Calculated properties

Task: estimate the r2SCAN result for a neutral O-site vacancy (VO) in double perovskite strontium magnesium molybdenum oxide (I4/m, no. 87) (remark: unsure).
Answer: change of the net moment by a vacancy 0.00 μB

Task: estimate the r2SCAN result for the (100) surface plane of ordered In₀.₅Al₀.₅Cl₂ (P2₁2₁2₁, no. 19).
Answer: surface energy 0.05 J/m²